First-principles data

a-SiO$_2$ with a surface OH coverage of 4.1 per nm², reaction [C4H10O2Si]H* + HfCl4 → [C4H10O2Si]HfCl3* + HCl at a full inhibitor layer of butyltrihydroxysilane (bound by Si(nBu)(OH)3 + H* → SiC4H11O2* + H2O; 2.8 per nm²), less one molecule per cell,, 1.45 nm² cell, gas at 10 Pa
functional: transition-state theory on rev-vdW-DF2//r²SCAN+rVV10
remark: not checked against measurements; one patch of a glass that a learned potential made; the slab has a lower form; with estimated vibrations
log10 of the net rate per site in s⁻¹, ignoring competing reactions (150 °C): 4.1
log10 of the net rate per site in s⁻¹, ignoring competing reactions (250 °C): 4.1
log10 of the net rate per site in s⁻¹, ignoring competing reactions (350 °C): 4.1